According to r2SCAN, Mg diffusion along the Σ11 (113)[1-10] symmetric tilt grain boundary in fcc Al (remark: this method missed its lab check) has an activation enthalpy of diffusion in the [1-10] direction, including any defect formation enthalpy of 1.12 eV, an activation enthalpy of diffusion in the [33-2] direction, including any defect formation enthalpy of 1.51 eV, a change in diffusion activation energy from bulk to boundary (direction of lowest activation energy) of -0.32 eV and a Q_gb − Q_v + E_seg (minimum over directions, E_seg < 0 for segregation) of -0.46 eV.

According to r2SCAN, Rh diffusion in bulk hcp Ru (remark: this method missed its lab check) has an E_a (diffusion, incl. any defect formation) of 5.16 eV.

At the r2SCAN level, grain boundary diffusion of Hf along the Σ5 (210)[001] symmetric tilt grain boundary in fcc Cu (remark: this method missed its lab check) shows an activation enthalpy of diffusion in the [001] direction, including any defect formation enthalpy of 1.67 eV, an activation enthalpy of diffusion in the [1-20] direction, including any defect formation enthalpy of 2.00 eV, a change in diffusion activation energy from bulk to boundary (direction of lowest activation energy) of 0.03 eV and a Q_gb − Q_v + E_seg (minimum over directions, E_seg < 0 for segregation) of -1.19 eV.

According to r2SCAN, Hf diffusion in Ir (bulk) (remark: this method missed its lab check) has an E_a (diffusion, incl. any defect formation) of 4.18 eV.

According to PBEsol, Mo transport along the Σ5 (001) twist grain boundary in fcc Rh (remark: the same calculation in r2SCAN missed its lab check) has an activation enthalpy of diffusion in the [310] direction, including any defect formation enthalpy of 2.32 eV, an activation enthalpy of diffusion in the [-130] direction, including any defect formation enthalpy of 2.38 eV, a change in diffusion activation energy from bulk to boundary (direction of lowest activation energy) of -1.91 eV and a Q_gb − Q_v + E_seg (minimum over directions, E_seg < 0 for segregation) of -2.08 eV.

At the r2SCAN level, O diffusion along the Σ19 (116)[1-10] symmetric tilt grain boundary in bcc Mo (remark: this method missed its lab check) shows an activation enthalpy of diffusion in the [1-10] direction, including any defect formation enthalpy of 0.78 eV and an activation enthalpy of diffusion in the [33-1] direction, including any defect formation enthalpy of 2.67 eV.

At the r2SCAN level, Bi diffusion along the coincidence interface of Cu(111) with N-terminated TiN(111) (matched at 4:3 surface cells, rotated by 30°, TiN strained by -2.4% and -2.4%) (remark: this method missed its lab check; an idealized interface) shows an activation enthalpy of diffusion in the [-101] direction, including any defect formation enthalpy of 1.27 eV, an activation enthalpy of diffusion in the [1-21] direction, including any defect formation enthalpy of 1.27 eV, a change in diffusion activation energy from bulk to boundary (direction of lowest activation energy) of -0.19 eV and a Q_gb − Q_v + E_seg (minimum over directions, E_seg < 0 for segregation) of -0.41 eV.